DFT results

formula  space group  case  method  result  observed
cubic CaTe3  Im-3m, no. 229  -  r²SCAN, from the optical spectrum  plasma frequency ω_p of the free electrons 7.39 eV  -
cubic Na2Pb2O3  I213, no. 199  -  HSE06  computed smallest direct gap 1.93 eV  -
cubic DyPd2Ga  Fm-3m, no. 225  -  r²SCAN  enthalpy of formation -0.83 eV atom⁻¹  -
orthorhombic Mg2AuAl3  Cmcm, no. 63  -  r²SCAN  ρ 5.07 g/cm3; signed distance to the hull of all other phases (positive above) 54 meV atom⁻¹; cohesive energy per atom 3.16 eV atom⁻¹; N(E_F) 0.36 per eV per atom  -
rhombohedral ordered Na0.5Li2.5Sn  R3m, no. 160  wavelength: 633, thickness: 10  PBEsol, from the optical spectrum  plasma frequency ω_p of the free electrons 4.36 eV  -
α-mercurous molybdate  -  -  HSE06  computed smallest direct gap 2.67 eV  -
trigonal Ga3AsTe2Br2  P3m1, no. 156  -  r²SCAN+rVV10, averaged at 300 K  mean hole effective mass m_h* 1.00 m0  -
tetragonal strontium zirconium oxide  -  -  r²SCAN  ρ 5.41 g/cm3; signed distance to the hull of all other phases (positive above) 10 meV atom⁻¹; cohesive energy per atom 6.78 eV atom⁻¹  density 5.3 g/cm³ (tetragonal perovskite, 1173 K, theoretical density)
orthorhombic CuHgAlS3  Pmm2, no. 25  -  HSE06  computed band gap 0.93 eV  -
rhombohedral LISe (LiInSe2)  R-3m, no. 166  -  derived from perturbation theory for the dielectric response (r²SCAN)  highest principal index of refraction 2.79; mean Born dynamical charge on In 3.47 e  -
GaSe  P-3m1  -  r²SCAN+D4  minimum energy spacing between the highest and second-highest valence bands near the band edge 1.33 eV; smallest principal effective mass of holes 0.15 m0; highest hole effective mass in any crystal direction 1.58 m0; separation ΔE between the top valence band and the next lower band at the hole band edge 1.42 eV; abs(E_c↑ − E_c↓) 0.00 eV; abs(E_v↑ − E_v↓) 0.00 eV  GaSe (phase not stated): hole mass 0.5 m_e (density-of-states, approximate value, p-type, Hall constant)
orthorhombic InTiNbN4  Cmc21, no. 36  -  HSE06  computed band gap 1.10 eV  -
LuTeCl  Pmmn  -  derived from a calculation of effective masses (r²SCAN on HSE06+D3's structure, without spin-orbit coupling)  average in-plane hole effective mass (r2SCAN) 0.29 m0  -
tetragonal aluminum thiophosphate (AlPS4)  P-42m, no. 111  -  optB86b-vdW  net magnetization 0.00 μB per atom  -
Zr3TaCN3  P4/mmm  -  r²SCAN  enthalpy of formation -1.59 eV atom⁻¹  -
rhombohedral ZrVO3(PO4)  R-3, no. 148  -  r²SCAN  enthalpy of formation -2.88 eV atom⁻¹  -
orthorhombic Cs2Te3  Cmc21, no. 36  -  r²SCAN+rVV10  ρ 4.83 g/cm3; signed distance to the hull of all other phases (positive above) -15 meV atom⁻¹; cohesive energy per atom 2.74 eV atom⁻¹  -
tetragonal CsAuI3 perovskite  I4/mmm  -  r²SCAN+rVV10  ρ 5.83 g/cm3; signed distance to the hull of all other phases (positive above) -48 meV atom⁻¹; cohesive energy per atom 2.61 eV atom⁻¹  -
orthorhombic Ca3Pd  Cmcm, no. 63  wavelength: 633, thickness: 10  PBEsol, for the best-conducting or the mean polarisation  lowest plasmon energy for the most conductive or the average polarisation 9.19 eV  -
monoclinic indium(III) chloride (InCl3)  C2/m, no. 12  -  an independent-particle absorption spectrum (r²SCAN+rVV10, shifted to G0W0's gap)  computed absorption onset offset E_onset − E_g 0.12 eV  -
tetragonal ordered Na0.5Li0.5RaF3  P4/mmm, no. 123  -  r²SCAN, of the electrons alone, at long wavelengths  refraction index 1.574; birefringence magnitude 0.000  -
orthorhombic Na2HgS2  Pnnm, no. 58  -  r²SCAN+rVV10  ρ 4.21 g/cm3; signed distance to the hull of all other phases (positive above) 22 meV atom⁻¹; cohesive energy per atom 2.73 eV atom⁻¹  -
monoclinic Cs2MoO2F4  Cm, no. 8  -  r²SCAN  net magnetization 0.00 μB per atom  -
tetragonal Zn2SiSe4  I-4, no. 82  -  r²SCAN+rVV10, with polar phonons by Feynman's polaron  large-polaron mass m_pol (electrons) 0.203 m0  -